Pt$_3$SeS$_5$, sheet by GGA-PBE (remark: doubtful: the cell and its end members may not have kept one structure) => enthalpy of mixing from the two-dimensional end members PtSe$_2$ and PtS$_2$ of the same structure type 4.059 meV atom⁻¹